| Crystal | Symmetry | Theory | Result |
|---|---|---|---|
| NaGdCl$_4$ | P$\bar{1}$ | r2SCAN+rVV10 | ρ$_{calc}$ 3.59 g/cm3; energy relative to the most stable decomposition products 8 meV per atom; atomisation energy per atom 4.28 eV per atom |
| YZrF7 | P21 | diffusion Monte Carlo on cohesion (with LDA's fixed nodes) | E$_{coh}$ (DMC) 6.119 eV per atom |
| Ca2YSe3 | P-3m1 | the RPA on formation and cohesion (on r2SCAN's orbitals) | RPA formation energy -2.15 eV per atom; cohesive energy in the random-phase approximation 4.57 eV per atom |
| (211)-oriented chalcopyrite CdGeAs$_2$ surface | - | r2SCAN+rVV10 | E$_{surf}$ 0.78 J m⁻² |
| Ba2Ca(BO3)2 | C2/m | derived from r2SCAN and from AFQMC on cohesion (with the RPA's size correction) | volumetric cohesive energy from auxiliary-field quantum Monte Carlo 0.4522 eV/Å³ |
| (31$\bar{2}$)-oriented monoclinic Cr$_5$Te$_8$ surface | - | DFT-r2SCAN | E$_{surf}$ 0.43 J m⁻² |
| Rb$_2$SnO$_2$ | P2$_1$2$_1$2$_1$ | DFT-r2SCAN | bulk modulus K 20 GPa |
| (101)-oriented BaSr$_2$AlO$_4$F surface | I4/mcm | DFT-r2SCAN | E$_{surf}$ 0.98 J m⁻² |
| Mg$_3$Al$_2$Se$_6$ | R3 | r2SCAN+rVV10 | volume per atom 26.1 Å^3/atom |
| CePdPtGe2 | P4/nmm | DFT-r2SCAN | shear modulus G 43 GPa; Young's modulus E 117 GPa |
| (0001)-oriented MgTi$_4$Co$_5$ surface | R$\bar{3}$m | DFT-r2SCAN | electron work function 3.76 eV |
| Cu$_2$CdSnTe$_3$S | Cm | HSE06+D3 | computed bandgap energy 0.89 eV |